Calculated properties

## Ti2BC (No. 164)
a learned potential, on a structure that the potential relaxed and DFT didn't results
energy of formation ΔE_f from a machine-learned interatomic potential at the geometry optimized with that potential rather than DFT: -0.868 eV/atom
ML-potential decomposition energy (negative if stable, structure relaxed by the potential and not by DFT): 41 meV per atom

## Al2CaC2 (No. 164)
an optimally tuned hybrid (PBE-based) results
calculated E_g^dir − E_g (optimally tuned hybrid): 1.14 eV
short-range HFX fraction α_SR (tuned): 18.5 %
second central moment of the Wannier function used in the tuning procedure: 2.39 Å²

## Ni4La3Br (No. 166)
r2SCAN meta-GGA results
remark: the magnetic order is undecided
magnetic moment per atom: 0.00 Bohr magnetons per atom

## Nb4Ta2Ca5RbO19 (No. 26)
r2SCAN meta-GGA results
maximum on-site magnetic moment: 0.29 μB
saturation magnetisation μ_0M_s: 0.00 T
abs(P(E_F)): 0.00 %
magnetic energy difference ΔE = E_other − E_FM (lowest-energy other order): -9 meV per magnetic atom